Simulation summary

Within r²SCAN+D3(BJ), orthorhombic Ta₅Nb₆Pd in Immm is found to have a density of states within about 0.4 eV of the Fermi energy of 0.961 states/eV per atom.
Within DFT-r2SCAN, tetragonal MgIn₂Bi in P4/mmm (remark: doubtful) is found to have a density of states within about 0.4 eV of the Fermi energy of 0.411 states/eV per atom.